Simulation summary

According to r2SCAN molecular dynamics, one impact of a neutral 14 eV Ar atom on graphite(0001) (incident at 45° from the normal, on a line that passes 1.26 Å from C at the top and 0.43 Å from C at the top, slab at 0 K, at the moment of the greatest force on the projectile) (remark: one trajectory, not a mean) has a force felt by the impacting particle of 11.7 eV/Å, a nearest-neighbour projectile–C separation d_NN of 2.06 angstrom, a depth of the incident particle beneath the highest host atom (negative when above) of -1.74 angstrom and a kinetic energy (KE) of the impinging particle of 8.03 eV.
At the r2SCAN molecular dynamics level, one impact of a neutral 4 eV Xe atom on clean Pt(111) (incidence angle 45° from the surface normal, impact parameters 1.17 and 1.94 Å to two top-layer Pt atoms, slab at 0 K, at peak force on the projectile) (remark: one trajectory, not a mean) shows a force felt by the impacting particle of 6.7 eV/Å, a nearest-neighbour projectile–Pt separation d_NN of 2.30 angstrom, a depth of the incident particle beneath the highest host atom (negative when above) of -2.00 angstrom and a kinetic energy (KE) of the impinging particle of 1.71 eV.
At the r2SCAN molecular dynamics level, one impact of a neutral 15 eV Ar atom on fluorinated (-111) surface of monoclinic HfO2 with 18.3 fluorine atoms per square nanometer (incident along the normal, aimed at a point 0.1 Å from the middle of the widest gap between the top atoms, on a line that passes 1.73 Å from F 1.0 Å above the top and 1.85 Å from F 0.3 Å above the top, slab at 0 K, at the moment of the greatest force on the projectile) (remark: one trajectory, not a mean) shows a force felt by the impacting particle of 34.9 eV/Å, a nearest-neighbour projectile–Hf separation d_NN of 1.79 angstrom and a depth of the incident particle beneath the highest host atom (negative when above) of -1.20 angstrom.
At the r2SCAN molecular dynamics level, one impact of a neutral 5 eV Cl atom on bare Si(100) p(2x2) slab with tilted dimers (incident along the normal, on a line that passes 1.79 Å from Si at the top and 0.84 Å from Si 1.4 Å below the top, slab at 0 K, at the moment of the greatest force on the projectile) (remark: one trajectory, not a mean) shows a force felt by the impacting particle of 13.0 eV/Å, a nearest-neighbour projectile–Si separation d_NN of 1.76 angstrom, a depth of the incident particle beneath the highest host atom (negative when above) of -0.73 angstrom and a kinetic energy (KE) of the impinging particle of 4.02 eV.
According to r2SCAN molecular dynamics, one impact of a neutral 8 eV He atom on clean W(100) (incident along the normal, on a line that passes 1.45 Å from W at the top and 1.35 Å from W 1.5 Å below the top, slab at 0 K, at the moment of the greatest force on the projectile) (remark: one trajectory, not a mean) has a force felt by the impacting particle of 6.7 eV/Å, a nearest-neighbour projectile–W separation d_NN of 1.56 angstrom, a depth of the incident particle beneath the highest host atom (negative when above) of -0.46 angstrom and a kinetic energy (KE) of the impinging particle of 4.80 eV.